DFT results

r2SCAN+D3(BJ) run on Y6MoO12 (R-3) (remark: doubtful: the result may have an error that comes from the set-up or the analysis) finished: electron effective mass = 6.26 m_e
OFR2 run on Hg2ZnTe3 (I4/mmm) (remark: doubtful: it includes the strain energy of another functional's geometry) finished: formation energy = -0.09 eV/atom
rev-vdW-DF2 run on Sn2SeTe (Pmn21) finished: calculated band gap = 0.31 eV
LDA run on BaAgAlF6 (P312), at 6 GPa finished: calculated smallest direct gap = 2.869 eV
GGA-PBEsol run on La3Ta2N5O2 (I4/mmm) finished: hole mass (harmonic mean over directions) = 0.205 m_e
r2SCAN+rVV10 run on InSnCrH6 (P-6m2) finished: volume = 11.3 Å³/atom
LDA run on RbKSc2S4 (P-6m2) finished: electron effective mass = 0.60 m_e
B1WC run on SiC (P3m1), -2% uniaxial strain along [1-100] finished: calculated smallest direct gap = 3.853 eV, median energy of the optical transitions = 8.738 eV [experimental value: unstrained SiC (3C, F-43m): smallest direct gap = 6.0 eV (298 K)]